With optB88-vdW//rev-vdW-DF2, we obtain for Ru2Si3 (Pbcn, No. 60) a ΔHf of -0.51 eV atom⁻¹.

Calculations on alpha-B6O with rev-vdW-DF2 (remark: not checked against measurements) yield a ΔHf (from α-boron and O₂ gas) of -0.73 eV atom⁻¹.